* Mo(110) surface reaction C2(ad) → 2 C(ad): harmonic transition-state theory on rev-vdW-DF2 (remark: this method missed its lab check on barriers) log10 of the forward rate constant in s⁻¹ (200 °C) -5.2, log10 of the forward rate constant in s⁻¹ (300 °C) -2.0, log10 of the forward rate constant in s⁻¹ (400 °C) 0.3, log10 of the backward rate constant in s⁻¹ (300 °C, per site at unit coverages) -1.3
* gas-phase reaction SiH3 → SiH2 + H: PBE0-D3(BJ) Si-H distance to the leaving ligand in the reactant 1.485 Å, total Wiberg-Mayer bond order to the leaving ligand 0.98, relaxed force constant of the bond that breaks 282 N/m, Bader charge on the leaving ligand in the reactant -0.67 e, electronic dissociation energy to unrelaxed fragments 339 kJ/mol